First-principles data

[r2SCAN+rVV10] α-cristobalite SiO2(101) surface with 4.9 single silanol groups per nm², C atom (in a molecule with no bond to the surface; bonded to 3 H and O; one of 3 alike) of intact adsorbed SiMe(OMe)3, adsorbed at an areal density of 0.61/nm²: internuclear distance of the carbon-hydrogen bond = 1.09 Å, internuclear distance of the carbon-oxygen bond = 1.44 Å, z coordinate relative to the highest non-hydrogen atom of the slab without adsorbate = 1.2 Å
[r2SCAN+rVV10] hydroxylated m-HfO2(-111) slab with 2.3 singly coordinated and 2.3 bridge-bonded OH groups per nm² of surface, C atom (in C12H30N4W; bonded to 3 H and C; 4.7 Å above the adsorbate-free surface's top heavy atom; one of 3 alike) of reacted W(NtBu)2(NMe2)2 (turned into C12H31N4OW (with OH from the slab, on Hf and O)), adsorbed at an areal density of 0.57/nm² (remark: other products may be lower): internuclear distance of the carbon-hydrogen bond = 1.09 Å, internuclear distance of the carbon-carbon bond = 1.54 Å